formula, symmetry, functional, lattice constant a [Å], lattice constant c [Å]
HfWN2, P-6m2, PBEsol, 2.918, 5.850